Simulation summary

## clean α-Al2O3(0001) surface, surface Al atom (bonded to 5 O; 1.5 Å below the adsorbate-free surface's top heavy atom; one of 2 alike) beside reacted SiHCl3 (split into Cl2HSi (on Al and O) and Cl (on Al)), coverage 0.73 per nm²
HSE06 ΔSCF on r2SCAN+rVV10 geometries results
remark: its lab check passed, but had no case like this; other products may be lower
ΔE_B(Al 2p3/2) relative to the substrate line: 0.22 eV